Computed values

lead-doped germanium (Fd-3m) with a substitutional dopant concentration of 3.4×10²⁰ cm⁻³ (0.781 at.%), neutral dopants in a periodic supercell, undoped r2SCAN lattice parameters, without SOC, CBM taken at L | r²SCAN (remark: not checked against measurements) | dopant scattering potential for electrons (rms matrix element times cell volume, between states 0.96 Å⁻¹ apart and 0.02 eV from the band edge): 39 eV Å³